Compound & Symmetry & Theory & Result \\
\hline
ordered In₀.₂Al₀.₈N & Pna2₁, no. 33 & HSE06 hybrid DFT & heat of formation -1.18 eV atom⁻¹ \\
Li₂MgO₂₄Sc₄Si₈ & C2/m, no. 12 & DFT (PBEsol) & mean atomic volume 11.8 A^3/atom \\
GaIn₅Sn & Pbcm, no. 57 & r2SCAN, for the best-conducting or the mean polarisation & lowest plasmon energy ħω_p (highest-conductivity or averaged polarization) 11.67 eV \\
LiSc₃Tc₁₆Zr₄ & P3m1, no. 156 & r2SCAN meta-GGA & calculated band gap Eg 0.00 eV \\